Computed values

Within ωB97M(2)//PBE0-D3(BJ), the gas-phase reaction AsCl2(NH2) → AsCl2 + NH2 (remark: not checked against measurements) is found to have a ΔH_diss(298 K) of the bond of 298.5 kJ/mol. the gas-phase dissociative ionization e⁻ + GaMe2Cl → GaMe2 + Cl⁺ + 2 e⁻ was studied in CCSD(T)//ωB97X-D3(BJ) (remark: not checked against measurements), where its 0 K thermochemical threshold energy equals 17.63 eV. The reaction SiH4(g) → SiH3* + H* (dissociative adsorption) at neighbouring atoms of two dimers in one row (bare Ge and bare Ge) on clean Si(001)-(2×1) (2.36 nm² cell) was studied in r2SCAN+rVV10 (remark: not checked against measurements), where its adsorption energy prior to reaction, negative for binding equals -0.36 eV. Within a mean-field microkinetic model on RPBE//rev-vdW-DF2 (worse than guessing on published processes), thermal ALD of RuAl on Al-terminated RuAl(100) from Ru(tmm)(CO)3, then AlH(CH3)2 (doses: 10 Pa for 2 s then 100 Pa for 10 s, with 5 s purges, tmm: trimethylenemethane) (remark: this model missed its lab check; growth from the precursor alone may be false; the model has no sink for the precursor's carbon, so any that stays limits growth; the cycles deposit an excess of the co-reactant's metal, with solid Al2O3 favoured; the co-reactant alone keeps depositing its own metal) is found to have a net Al growth per cycle at 300 °C of 6.7 atoms/nm² and a net Ru growth per cycle at 300 °C of 0.00 atoms/nm². A C atom occupying a Si lattice site complexed with a P atom occupying a Si lattice site (C_Si–P_Si) in beta-Si3N4 (charge +1, Cs symmetry, local vibrational mode: the 3rd highest of 5) was studied in DFT-r2SCAN, where its harm. freq. equals 1200 cm⁻¹ and its harmonic frequency with ¹³C substituted for ¹²C at the defect C atom equals 1173 cm⁻¹. MoO2Cl2 adsorbed on a full inhibitor layer of acetylacetone (enol) (bound by Hacac → C5H7O2* + ½ H2; 2.7 per nm²) on clean Cu(111) (1.48 nm² cell) was studied in optB88-vdW//r2SCAN+rVV10 (remark: not checked against measurements; the adsorbed precursor is ionized, so this holds only at about one per cell), where its E_ads of the molecule (negative = bound) equals -0.72 eV. the gas-phase reaction SiH3(NCO) → SiH2 + HNCO was studied in CCSD(T)//PBE0-D3(BJ) (remark: not checked against measurements), where its molar enthalpy of reaction, Δ_rH_m, at 298 K equals 307.1 kJ/mol. Interstitial N complexed with interstitial N (N_i–N_i) in monoclinic HfO2 (P21/c) (charge +1, spin 1/2, about C1 symmetry, nucleus: N with 1 N at 1.31 Å, 1 O at 1.38 Å and 3 Hf at 2.12 to 2.87 Å, part of the defect and with the most spin) was studied in DFT-HSE06 (remark: this charge is never the stable one), where its nitrogen-14 hyperfine interaction tensor eigenvalue closest to zero equals 41.2 MHz, its intermediate-magnitude principal value of the ¹⁴N hyperfine tensor equals 42.7 MHz, its A(¹⁴N) principal value (largest in magnitude) equals 111 MHz and its core-polarization contribution to the ¹⁴N isotropic hyperfine coupling constant equals -21.0 MHz. Within rev-vdW-DF2 with HSE06 band edges, Ge on Mo's site in 2H-MoS2 (P63/mmc) (with the pure elements as reservoirs) (remark: not checked against measurements) is found to have a ΔH_f (E_F = E_VBM + E_g/2) of 4.66 eV and an energetically most favorable charge state, Fermi level halfway between VBM and CBM of -1 e. Within DFT-r2SCAN, an isolated 1.75 nm thick (0001) slab of MoP (P-6m2) (11 atomic layers, both faces Mo-terminated, with 5.5 H atoms/nm² adsorbed in an ordered layer on the top face, 300 K, current along [1-100]) (remark: not checked against measurements) is found to have a ballistic conductance per unit width G/W of 12.7 G₀/nm, a conductance per unit cross-section in the ballistic limit of 0.562 ×10¹⁵ S/m², a per-area ballistic conductance ratio (G/A)/(G/A)_bulk of 0.946, a conductivity normalised by its bulk value at the same constant τ of 0.599 and a ballistic conductance normalized to the clean-film value in the same crystallographic direction of 0.996. V on In's site in bixbyite In2O3 (Ia-3) (C2-symmetric In site, charge +2, no free-carrier scattering, 1e20 defects/cm³) was studied in r2SCAN + T-matrix and Boltzmann transport (remark: this method missed its lab check on dopants that give free carriers; the defect's scattering is probably a little low), where its lattice thermal conductivity at 300 K with a boundary scattering length of 20 nm equals 3.29 W/m-K, its lattice thermal conductivity at 300 K with a boundary scattering length of 100 nm equals 5.30 W/m-K and its lattice thermal conductivity at 300 K with a boundary scattering length of 1000 nm equals 8.89 W/m-K. Within r2SCAN-D4//ωB97X-D3(BJ), the gas-phase dissociative electron attachment e⁻ + SiMe → Si⁻ + CH3 (remark: not checked against measurements) is found to have a 0 K thermochemical threshold energy of 1.30 eV. Within r2SCAN ΔSCF, a Sn atom occupying a La lattice site (Sn_La) in A-type La2O3 (charge -1, atom: Sn with 4 O at 2.19 to 2.30 Å, part of the defect) (remark: such values missed their lab check, which had only other elements) is found to have a Sn 3d binding energy minus that of tin substituting for lanthanum in charge state +1 of -0.81 eV, an initial-state contribution to the Sn 3d core-level shift relative to substitutional Sn on the La site in charge state +1 of -0.67 eV and a core-hole screening contribution to the Sn 3d binding-energy shift with respect to substitutional Sn_La with charge +1 of -0.14 eV. Within TASK, an O vacancy with 2 N in place of 2 O beside it near the interface of amorphous HfO2 on amorphous In3GaZn2O8 (0.1 Å into the amorphous HfO2 from interface 1) (remark: one site in one model; shallow levels aren't counted; the defect moves or rebonds away from this site; includes a wider rearrangement of the stack) is found to have a thermodynamically stable charge state with E_F at the valence band maximum of amorphous In3GaZn2O8 of 4 e and a q at E_F = E_CBM of amorphous In3GaZn2O8 of 0.00 e. Within r2SCAN+rVV10, an individual Pt atom on the (110) surface of Ta is found to have a closest Ta separation at the diffusion saddle point (lowest-barrier hop) of 2.48 angstrom, a height above the topmost atom of the clean surface at the saddle point of the lowest-barrier hop of 1.91 angstrom, a Bader charge at the saddle point of the lowest-barrier hop of -1.02 e and a size of the adatom's Hirshfeld spin moment at the activated state of the easiest hop of 0.00 μ_B. Within r2SCAN ΔSCF on r2SCAN+rVV10 geometries, an N atom (bonded to 2 C and Zr; one of 4 alike) of gaseous tetrakis(ethylmethylamido)zirconium (Zr(NEtMe)4) (isolated molecule) (remark: its lab check passed, but lacked some of these elements) is found to have a binding energy E_b of the nitrogen 1s level with respect to the vacuum level on a scale anchored to one measured peak of 402.65 eV, a XPS chemical shift of N 1s vs. N bonded to 3 H in NH3(g) of -2.87 eV, a ΔBE_initial(N 1s) vs. N bonded to 3 H in NH3(g) of -0.44 eV and an electronic relaxation part of the nitrogen 1s XPS shift, referenced to N attached to 3 H in NH3 vapour of -2.43 eV. gaseous W(OSi(CH3)(OSiH3)2)F5 was studied in ωB97X-D3(BJ), where its permanent electric dipole moment (μ) equals 3.74 D. a free-standing (111) slab of monoclinic (P21/c) Hf0.5Zr0.5O2 with 5 cation layers (Hf and Zr in alternate planes, with 1 HCl taken up on each face per 49 Å² cell) was studied in r2SCAN+rVV10 (remark: not checked against measurements; sensitive to the arrangement of H), where its interlayer spacing between cation layers 1 and 2 (numbered from the surface with the higher vacuum level) equals 2.835 angstrom, its interlayer spacing between cation layers 2 and 3 (numbered from the surface with the higher vacuum level) equals 2.834 angstrom, its interlayer spacing between cation layers 3 and 4 (numbered from the surface with the higher vacuum level) equals 2.836 angstrom and its interlayer spacing between cation layers 4 and 5 (numbered from the surface with the higher vacuum level) equals 2.830 angstrom. The reaction Mo(MeCp)(CO)2(NO) → Mo(MeCp)(CO)(NO)* + CO (Mo(MeCp)(CO)2(NO) = dicarbonyl(methylcyclopentadienyl)(nitrosyl)molybdenum) at a full inhibitor layer of acetylacetone (enol) (bound by Hacac + OH* → C5H7O2* + H2O; 3.6 per nm²) on amorphous Al2O3 with 7.2 OH/nm² (1.11 nm² cell) was studied in optB88-vdW//r2SCAN+rVV10 (remark: not checked against measurements; a surface atom is drawn up, over an unknown barrier; an unconfirmed saddle; one patch of a glass that a learned potential made; the slab has a lower form), where its ΔE_TS (vs. separated reactants) equals 1.54 eV, its surface reaction barrier starting from the adsorbed state equals 2.32 eV and its inhibitor-induced shift in transition-state energy (inhibited minus uninhibited surface, each at its best site) equals 1.51 eV. Within optB88-vdW//rev-vdW-DF2, Ti(CH3)Br3* → TiBr3* + CH3* on Al-terminated γ-TiAl(110) (remark: the same calculation in rev-vdW-DF2 missed its lab check) is found to have an intrinsic activation energy of the surface step, from the adsorbed reactant of 0.62 eV. Within ωB97M-V/SMD//B3LYP-D4, the first transition state in the aqueous cleavage of the Si-Cl bond of Si(OSiH3)(OH)2-Cl (a cluster model of SiO2 with leftover Cl) by HF2⁻ (3 further explicit waters, etchant at 1 mol/L, associative path; at this point: Si-F forms) is found to have a WBI of the Si–Cl bond to the leaving group of 0.69, an IAO atomic charge at the Si centre of 1.77 e, a leaving-chlorine IAO charge of -0.47 e and a Wiberg index of the developing Si···F bond of 0.21. A Co atom (in C4CoO4; bonded to 4 C, and to Si of the surface; Co-C 1.76 to 1.83 Å, Co-surface Si 2.46 Å) of reacted Co2(CO)8 (split into 2 × C4CoO4 (on Co and Si)) on clean Si-Co-Si trilayer-terminated CoSi2(111) (coverage 0.91 per nm²) was studied in RPBE ΔSCF on r2SCAN+rVV10 geometries (remark: its lab check passed, but had no case like this; its calibration, in a metal, may not carry over; other products may be lower; less sure for a transition metal in a compound), where its binding energy of the Co 2p3/2 photoemission line (zero at the Fermi level, calibrated using one measured line) equals 780.24 eV. A Mo atom (in C3H7Cl3MoO; bonded to O and 3 Cl, and to 2 O of the surface) of the adsorbed product of the step O-MoCl4* + iPrOH → O-MoCl3(OiPr)* + HCl (earlier: MoCl5 binds at O-H and loses Cl as HCl) on α-cristobalite SiO2 (101) with silanol number α_OH = 4.9 nm⁻² (single silanols) (coverage 0.61 per nm²) was studied in r2SCAN+rVV10 (remark: the product may have lower forms), where its r(Mo-O) equals 1.80 angstrom, its minimum bond distance r_min(Mo–Cl) equals 2.26 angstrom, its max. Mo-Cl bond distance equals 2.43 angstrom, its shortest Mo(adsorbate)–O(surface) bond length equals 1.88 angstrom, its Mo-O bond length to surface (max) equals 2.34 angstrom and its height along the surface normal, measured from the adsorbate-free slab's topmost heavy atom equals 1.3 angstrom. The reaction 2 P (top layer) → P2(g) + a dimer vacancy (desorption of a group V dimer) at the two atoms of one dimer (bare P and bare P) on clean β2(2×4) reconstruction of GaAs(001) (the dimer is a top one, 2.55 nm² cell) was studied in r2SCAN+rVV10 (remark: not checked against measurements), where its reaction energy to the separated products equals 3.21 eV. Antisite N on the Al sublattice (N_Al) in 2H-AlN (in its lowest form at each charge) was studied in DFT-r2SCAN (remark: not checked against measurements), where its relaxation volume in charge state +2 with the Fermi level at the valence band maximum equals -9.4 Å3, its defect relaxation volume in charge state +2 at E_F = E_CBM equals 4.1 Å3, its linear strain dependence of the formation energy under in-plane biaxial tension on (001), defect charge +2, Fermi level pinned at the valence band edge equals 382 meV/% and its rate of change of formation energy with axial tensile strain, stress applied along [100] only, charge +2, electron chemical potential at the valence band maximum equals 136 meV/%. the gas-phase dissociation GeMe3(StBu)⁻ → GeMe3 + StBu⁻ was studied in ωB97M-V//ωB97X-D3(BJ) (remark: not checked against measurements; the ion is at best metastable), where its dissociation energy (T = 0 K) equals 0.74 eV. Within DFT-r2SCAN, an O atom (bonded to 3 In; to 3 In and 1 Zn without the defect; 1.94 Å from the defect) at an O vacancy (charge +2; the missing O was bonded to 4 In; nearest metals In at 1.8 Å, In at 2.3 Å, In at 2.7 Å, In at 2.7 Å and In at 3.4 Å) in amorphous In-Zn oxide (In:Zn = 1:1) (remark: such values missed their lab check; a learned potential made the glass; the structure isn't a minimum in HSE06; includes a lasting rearrangement of the glass) is found to have a nuclear quadrupole coupling constant C_Q of ¹⁷O of 3.06 MHz and an EFG asymmetry parameter η of 0.41. wurtzite GaN with Ca on 16.7% of the cation sites and Si on 16.7% of the cation sites ((0001) film at +2% biaxial strain, one quasi-random Ga32Ca8Si8N48 cell) was studied in DFT-PBEsol (remark: the same calculation in r2SCAN+rVV10 missed its lab check), where its ε∞ (E ⊥ c) equals 5.97 and its ε_zz^∞ (z ∥ c) equals 5.98. Within LAK on r2SCAN geometries, a Ga atom (neighbours O at 1.81, 1.87 and 1.93 Å; nearest metal Zn at 3.01 Å; 1.92 Å from the defect) with the most spin in its sphere at an O vacancy (charge +1; the missing O was bonded to 2 Ga and 1 Zn; nearest metals Zn at 1.9 Å, Ga at 1.9 Å, Ga at 2.5 Å, Ga at 3.1 Å and Ga at 3.2 Å) in amorphous GaZnO_x (Ga/Zn = 2/1) (remark: a learned potential made the glass; this form is never the stable one in HSE06) is found to have a s-orbital spin population in the atom's PAW sphere of 0.092 electrons, an atomic p spin population (PAW sphere) of 0.089 electrons and a net spin of d character in the atom's projector augmented-wave sphere of 0.006 electrons. A Sb atom occupying a Ga lattice site (Sb_Ga) in ZB GaAs (charge +1, 1 unpaired electron, no free-carrier scattering, 1e20 defects/cm³) was studied in HSE06 (partly with r2SCAN force constants) + T-matrix and Boltzmann transport (remark: the same calculation in r2SCAN missed its lab check on dopants that give free carriers; the defect's scattering is probably a little low; leaves out scattering by the defect's spin or reorientation; from a small supercell, whose images affect the defect strongly), where its lattice thermal conductivity at 300 K with a boundary scattering length of 20 nm equals 5.62 W/m-K, its lattice thermal conductivity at 300 K with a boundary scattering length of 100 nm equals 10.2 W/m-K and its lattice thermal conductivity at 300 K with a boundary scattering length of 1000 nm equals 15.3 W/m-K. A Ga atom (bonded to 4 O at 1.85 to 1.91 Å) in amorphous In-Ga-Zn-O (In:Ga:Zn = 5:1:3) (defect-free, quenched sample 2) was studied in HSE06 on r2SCAN geometries (remark: such values missed their lab check; a learned potential made the glass), where its ⁷¹Ga quadrupolar coupling constant C_Q equals -12.5 MHz. Within PBEsol ΔSCF on r2SCAN+rVV10 geometries, a C atom (in C5H3F6O2; bonded to 3 F and C; one of 2 alike) of reacted hexafluoroacetylacetone (enol) (turned into C5H3F6O2 (with H from the slab, on Si)) on H-terminated Si(111) (one H per top-layer Si atom) (coverage 0.87 per nm²) (remark: its lab check passed, but had no case like this; other products may be lower; less sure, as electrons probably drifted into a level that the hole pulls down) is found to have a C 1s core ionization energy (relative to the vacuum level of the surface with no adsorbate, calibrated using one experimental peak) of 296.84 eV.